First-principles data

According to r²SCAN, Am₂Nb₂O₇ (Cmc2₁) has a Drude plasma energy ħΩ_p of 1.20 eV, an RMS Fermi velocity of 1.10 ×10⁵ m/s, a product of resistivity and mean free path of 59.8 ×10⁻¹⁶ Ω m², a minimum unscreened plasma frequency of 0.16 eV, an ωp,max of 1.95 eV and a resistivity scaling figure of merit ρλ for the best axis of 31.9 ×10⁻¹⁶ Ω m². According to r²SCAN, La2RhPt3Al4 (P-4m2) has a Drude plasma energy ħΩ_p of 3.76 eV, an RMS Fermi velocity of 4.12 ×10⁵ m/s, a product of resistivity and mean free path of 15.5 ×10⁻¹⁶ Ω m², a minimum unscreened plasma frequency of 2.72 eV, an ωp,max of 4.19 eV and a resistivity scaling figure of merit ρλ for the best axis of 12.5 ×10⁻¹⁶ Ω m². At the r²SCAN level, ordered BaIn₁.₅Al₂.₅ (P4̄m2) shows a Drude plasma energy ħΩ_p of 3.52 eV, an RMS Fermi velocity of 7.36 ×10⁵ m/s, a product of resistivity and mean free path of 31.5 ×10⁻¹⁶ Ω m², a minimum unscreened plasma frequency of 1.51 eV, an ωp,max of 4.18 eV and a resistivity scaling figure of merit ρλ for the best axis of 22.9 ×10⁻¹⁶ Ω m². At the r²SCAN level, W₃Ni₂N (P4₁32) shows a Drude plasma energy ħΩ_p of 1.58 eV, an RMS Fermi velocity of 1.83 ×10⁵ m/s and a product of resistivity and mean free path of 37.9 ×10⁻¹⁶ Ω m². According to r²SCAN, VPdAu6 (P4/mmm) has a Drude plasma energy ħΩ_p of 1.82 eV, an RMS Fermi velocity of 1.87 ×10⁵ m/s, a product of resistivity and mean free path of 33.3 ×10⁻¹⁶ Ω m², a minimum unscreened plasma frequency of 1.58 eV, an ωp,max of 2.22 eV and a resistivity scaling figure of merit ρλ for the best axis of 23.5 ×10⁻¹⁶ Ω m². According to r²SCAN, La₂ScZrAs₄ (P2/m) has a Drude plasma energy ħΩ_p of 3.59 eV, an RMS Fermi velocity of 6.94 ×10⁵ m/s, a product of resistivity and mean free path of 26.6 ×10⁻¹⁶ Ω m², a minimum unscreened plasma frequency of 3.50 eV, an ωp,max of 3.68 eV and a resistivity scaling figure of merit ρλ for the best axis of 26.0 ×10⁻¹⁶ Ω m². At the r²SCAN level, V6MoRu (Amm2) shows a Drude plasma energy ħΩ_p of 5.48 eV, an RMS Fermi velocity of 3.80 ×10⁵ m/s, a product of resistivity and mean free path of 7.19 ×10⁻¹⁶ Ω m², a minimum unscreened plasma frequency of 5.04 eV, an ωp,max of 6.19 eV and a resistivity scaling figure of merit ρλ for the best axis of 5.94 ×10⁻¹⁶ Ω m². At the r²SCAN level, ZrPd₅Pt₆ (Immm) shows a Drude plasma energy ħΩ_p of 3.95 eV, an RMS Fermi velocity of 2.81 ×10⁵ m/s, a product of resistivity and mean free path of 10.5 ×10⁻¹⁶ Ω m², a minimum unscreened plasma frequency of 3.73 eV, an ωp,max of 4.25 eV and a resistivity scaling figure of merit ρλ for the best axis of 9.22 ×10⁻¹⁶ Ω m². According to r²SCAN, SrPtSbO₆ (P312) has a Drude plasma energy ħΩ_p of 0.92 eV, an RMS Fermi velocity of 0.90 ×10⁵ m/s, a product of resistivity and mean free path of 55.4 ×10⁻¹⁶ Ω m², a minimum unscreened plasma frequency of 0.81 eV, an ωp,max of 0.96 eV and a resistivity scaling figure of merit ρλ for the best axis of 51.3 ×10⁻¹⁶ Ω m². According to r²SCAN, Mg₃Zn₈In (P3m1) has a Drude plasma energy ħΩ_p of 6.04 eV, an RMS Fermi velocity of 9.30 ×10⁵ m/s, a product of resistivity and mean free path of 13.1 ×10⁻¹⁶ Ω m², a minimum unscreened plasma frequency of 5.96 eV, an ωp,max of 6.08 eV and a resistivity scaling figure of merit ρλ for the best axis of 12.8 ×10⁻¹⁶ Ω m². At the r²SCAN level, SmCuGa3 (I4mm) shows a Drude plasma energy ħΩ_p of 4.94 eV, an RMS Fermi velocity of 8.13 ×10⁵ m/s, a product of resistivity and mean free path of 18.0 ×10⁻¹⁶ Ω m², a minimum unscreened plasma frequency of 4.05 eV, an ωp,max of 5.33 eV and a resistivity scaling figure of merit ρλ for the best axis of 16.5 ×10⁻¹⁶ Ω m². At the r²SCAN level, Ca₂NiCu₃Ge₄ (P4̄m2) shows a Drude plasma energy ħΩ_p of 5.52 eV, an RMS Fermi velocity of 6.68 ×10⁵ m/s, a product of resistivity and mean free path of 11.3 ×10⁻¹⁶ Ω m², a minimum unscreened plasma frequency of 4.05 eV, an ωp,max of 6.12 eV and a resistivity scaling figure of merit ρλ for the best axis of 9.29 ×10⁻¹⁶ Ω m². At the r²SCAN level, Sc3RhIn3Sn2 (P-62m) shows a Drude plasma energy ħΩ_p of 2.87 eV, an RMS Fermi velocity of 4.55 ×10⁵ m/s, a product of resistivity and mean free path of 27.9 ×10⁻¹⁶ Ω m², a minimum unscreened plasma frequency of 2.81 eV, an ωp,max of 2.90 eV and a resistivity scaling figure of merit ρλ for the best axis of 26.1 ×10⁻¹⁶ Ω m². At the r²SCAN level, Cs2Pa3OsO12 (R-3m) shows a Drude plasma energy ħΩ_p of 0.25 eV, an RMS Fermi velocity of 0.68 ×10⁵ m/s, a product of resistivity and mean free path of 615 ×10⁻¹⁶ Ω m², a minimum unscreened plasma frequency of 0.19 eV, an ωp,max of 0.27 eV and a resistivity scaling figure of merit ρλ for the best axis of 514 ×10⁻¹⁶ Ω m². At the r²SCAN level, Mg₃Pd₃Ga (R3̄m) shows a Drude plasma energy ħΩ_p of 5.66 eV, an RMS Fermi velocity of 7.13 ×10⁵ m/s, a product of resistivity and mean free path of 12.3 ×10⁻¹⁶ Ω m², a minimum unscreened plasma frequency of 5.63 eV, an ωp,max of 5.73 eV and a resistivity scaling figure of merit ρλ for the best axis of 12.3 ×10⁻¹⁶ Ω m². At the r²SCAN level, LaYAu₂ (P4/mmm) shows a Drude plasma energy ħΩ_p of 4.70 eV, an RMS Fermi velocity of 5.67 ×10⁵ m/s, a product of resistivity and mean free path of 13.6 ×10⁻¹⁶ Ω m², a minimum unscreened plasma frequency of 3.46 eV, an ωp,max of 5.21 eV and a resistivity scaling figure of merit ρλ for the best axis of 11.4 ×10⁻¹⁶ Ω m². According to r²SCAN, Ba2SnGe2 (Cmmm) has a Drude plasma energy ħΩ_p of 3.57 eV, an RMS Fermi velocity of 6.77 ×10⁵ m/s, a product of resistivity and mean free path of 27.4 ×10⁻¹⁶ Ω m², a minimum unscreened plasma frequency of 3.10 eV, an ωp,max of 4.29 eV and a resistivity scaling figure of merit ρλ for the best axis of 18.9 ×10⁻¹⁶ Ω m². According to r²SCAN, CoPd₃ (P6₃/mmc) has a Drude plasma energy ħΩ_p of 4.73 eV, an RMS Fermi velocity of 3.41 ×10⁵ m/s, a product of resistivity and mean free path of 9.93 ×10⁻¹⁶ Ω m², a minimum unscreened plasma frequency of 3.95 eV, an ωp,max of 5.08 eV and a resistivity scaling figure of merit ρλ for the best axis of 9.08 ×10⁻¹⁶ Ω m². At the r²SCAN level, Ba₂In₂Sn₃ (C2/m) shows a Drude plasma energy ħΩ_p of 3.42 eV, an RMS Fermi velocity of 6.25 ×10⁵ m/s, a product of resistivity and mean free path of 28.9 ×10⁻¹⁶ Ω m², a minimum unscreened plasma frequency of 2.46 eV, an ωp,max of 4.32 eV and a resistivity scaling figure of merit ρλ for the best axis of 19.4 ×10⁻¹⁶ Ω m². According to r²SCAN, MoCr₃B₄ (Imm2) has a Drude plasma energy ħΩ_p of 2.37 eV, an RMS Fermi velocity of 2.33 ×10⁵ m/s, a product of resistivity and mean free path of 22.5 ×10⁻¹⁶ Ω m², a minimum unscreened plasma frequency of 2.24 eV, an ωp,max of 2.47 eV and a resistivity scaling figure of merit ρλ for the best axis of 20.8 ×10⁻¹⁶ Ω m². At the r2SCAN+rVV10 level, PbTe₃ (Im3̄m) shows a Drude plasma energy ħΩ_p of 7.31 eV, an RMS Fermi velocity of 14.9 ×10⁵ m/s and a product of resistivity and mean free path of 13.9 ×10⁻¹⁶ Ω m². At the r²SCAN level, Ca₂MgPd₄As₃ (P4̄m2) shows a Drude plasma energy ħΩ_p of 3.67 eV, an RMS Fermi velocity of 4.54 ×10⁵ m/s, a product of resistivity and mean free path of 17.2 ×10⁻¹⁶ Ω m², a minimum unscreened plasma frequency of 3.61 eV, an ωp,max of 3.78 eV and a resistivity scaling figure of merit ρλ for the best axis of 16.4 ×10⁻¹⁶ Ω m². At the r²SCAN level, Ti₄NiAg (P4/mmm) shows a Drude plasma energy ħΩ_p of 3.07 eV, an RMS Fermi velocity of 2.85 ×10⁵ m/s, a product of resistivity and mean free path of 16.3 ×10⁻¹⁶ Ω m², a minimum unscreened plasma frequency of 3.06 eV, an ωp,max of 3.10 eV and a resistivity scaling figure of merit ρλ for the best axis of 15.8 ×10⁻¹⁶ Ω m². At the r²SCAN level, YZn₃Ga (I4mm) shows a Drude plasma energy ħΩ_p of 6.14 eV, an RMS Fermi velocity of 8.71 ×10⁵ m/s, a product of resistivity and mean free path of 12.4 ×10⁻¹⁶ Ω m², a minimum unscreened plasma frequency of 5.83 eV, an ωp,max of 6.72 eV and a resistivity scaling figure of merit ρλ for the best axis of 10.6 ×10⁻¹⁶ Ω m².